1. HfPbF6 (R-3m): hybrid DFT (HSE06) calculated VBM–CBM gap 6.99 eV
2. Mn4Na3N4 (P4/mmm): DFT (r2SCAN) largest site-resolved magnetic moment 2.71 μ_B, μ_0M 0.00 T, abs(P(E_F)) 0.0 %, energy of the lowest non-ferromagnetic order relative to the ferromagnetic state -185.1 meV per magnetic atom
3. CoKO2 (Pna21): r2SCAN+U E_form -1.41 eV/atom
4. BeGeF4 (P21): r2SCAN+rVV10 E_form -2.85 eV/atom
5. Sc3InO6 (R3): r2SCAN+rVV10 E_form -3.37 eV/atom
6. antifluorite dimagnesium germanide (Fm-3m): DFT (r2SCAN) crystallographic density D_x 3.14 g/cm3, energy above the convex hull of competing phases -101 meV per atom, cohesive energy E_c 2.79 eV/atom; vs experiment: density 3.08 g/cm³ (antifluorite)
7. Be4Pt4Ce (P42/nmc): DFT (r2SCAN) (remark: the magnetic order is undecided) net spin moment 0.00 μB per atom
8. delta-Al3Ni2 (P-3m1), (11-20) facet, NM calculation: DFT (r2SCAN) E_surf 1.88 J m⁻²
9. RhSbO4 (I41md): DFT (PBE) crystallographic density D_x 6.90 g/cm3, energy above the convex hull of competing phases -15 meV per atom, cohesive energy E_c 4.55 eV/atom, density of states at the Fermi energy 0.04 per eV per atom
10. Cr3MoSe6 (R-3): DFT (r2SCAN) mean atomic volume 20.4 A^3/atom
11. ordered In0.5Al0.5Sb (P-4m2): hybrid DFT (HSE06) calculated VBM–CBM gap 1.17 eV
12. AlMnCl5 (C2/c): r2SCAN+U mean atomic volume 27.1 A^3/atom
13. AuCuK2Br6 (P21): r2SCAN+rVV10 E_form -0.96 eV/atom
14. Rb3Fe2O5 (Cm): r2SCAN+U (remark: the magnetic order is undecided) largest site-resolved magnetic moment 3.55 μ_B, μ_0M 0.00 T, energy of the lowest non-ferromagnetic order relative to the ferromagnetic state -137.6 meV per magnetic atom
15. B1 sodium fluoride: DFT (r2SCAN) crystallographic density D_x 2.88 g/cm3, cohesive energy E_c 3.93 eV/atom; vs experiment: density 2.78 g/cm³ (villiaumite), cohesive energy 761 kJ/mol, or 3.94 eV per atom (heats of formation)
16. Ba3Zn2Sb2Te2 (R-3m): r2SCAN+rVV10 crystallographic density D_x 5.53 g/cm3, cohesive energy E_c 3.55 eV/atom, density of states at the Fermi energy 0.016 per eV per atom